Crystal & Space group & Case & Theory & Density of states within about 0.4 eV of the Fermi level [states/eV per atom] \\
\hline
Nb5SbO6 & I4/mmm & - & PBE & 0.367 \\
epsilon-Ag3Sn & Pmmn & Zn substituting for Ag (site 1 of 2), 16.7% Zn & PBE & 0.261 \\
trigonal tungsten hemicarbide (W2C) & P-31m & substitutional Ti impurity at the W site (Ti_W), 16.7% Ti & r2SCAN & 0.413 \\
tetragonal In3P2As & I4/mmm & substitutional Pb impurity at the In site (Pb_In) (next to 4 As and 2 P), 6.67% Pb & r2SCAN & 0.458 \\
monoclinic TiPt3SSe7 & Pm & substitutional Br impurity at the Se site (Br_Se) (site 6 of 7), 14.3% Br & r²SCAN+D3(BJ) & 0.313 \\
rhombohedral Rh3Se8 & R-3 & - & revPBE & 0.286 \\
cubic rhenium(VI) oxide & - & substitutional Ta impurity at the Re site (Ta_Re), 12.5% Ta & rSCAN & 0.237 \\
orthorhombic Ti3WC2 & Ima2 & neutral C-site vacancy (V_C) (next to 4 Ti and 2 W), 24-atom cell & PBE & 0.697 \\